Compound & System & Method & Remark & Harmonic frequency [cm^-1] \\
\hline
α-cristobalite SiO2(101) with 4.9 single silanols per nm² & band of the bend of OH bonded to Si (one mode per cell) at the reacting site after the step O-H* + GaMe3 → O-GaMe2* + CH4, 1.6 nm² cell & DFT-PBEsol & such values missed their lab check in r2SCAN+rVV10; the product may have lower forms & 1027 \\